DFT-r2SCAN run on Ti4Al2ON (space group P-3m1), (01-11) surface finished: γ_surf = 1.9 J m-2
DFT-r2SCAN run on Al6CaPd(1 0 2) slab (space group P4/mmm) finished: γ_surf = 1.1 J m-2
DFT-r2SCAN run on B2 CoAl (space group Pm-3m), (210) surface finished: γ_surf = 2.7 J m-2
r²SCAN+rVV10 run on Cl4GaNd(0 0 1) slab (space group I41/amd) finished: γ_surf = 0.3 J m-2
DFT-r2SCAN run on Ga2Ir5La2(11-26) slab (space group R-3m) finished: γ_surf = 1.7 J m-2
DFT-r2SCAN run on O14Ru4Ta3(1 0 1) slab (space group P42/mnm) finished: γ_surf = 1.6 J m-2
DFT-r2SCAN run on MgNiTa4O12 (space group Cmmm), (010) surface finished: γ_surf = 1.1 J m-2
DFT-r2SCAN run on La2N3 (space group Cmcm), (100) surface finished: γ_surf = 0.5 J m-2
r²SCAN+rVV10 run on Br6RuSc4(1 0 0) slab (space group Pbam) finished: γ_surf = 0.2 J m-2
DFT-r2SCAN run on La2AlIrO6 (space group P21/c), (11-1) surface (remark: may be polar) finished: γ_surf = 1.7 J m-2
r²SCAN+rVV10 run on B2C4KN(0 0 1) slab (space group P1) (remark: may be polar) finished: γ_surf = 0.6 J m-2
DFT-r2SCAN run on Li4Mo4N16Re3Ta3(4 1 3) slab (space group Amm2) (remark: may be polar) finished: γ_surf = 2.3 J m-2
r²SCAN+rVV10 run on ordered MgSn0.5Si0.5N2(1 0 0) slab (space group Pc) finished: γ_surf = 2.1 J m-2
DFT-r2SCAN run on B3BeZr2(3-2-12) slab (space group R-3) finished: γ_surf = 3.0 J m-2
DFT-r2SCAN run on YHfRe4 (space group P63mc), (20-23) surface finished: γ_surf = 2.9 J m-2
DFT-r2SCAN run on AgAuS3Te(1 0 -2) slab (space group P21/m) finished: γ_surf = 0.3 J m-2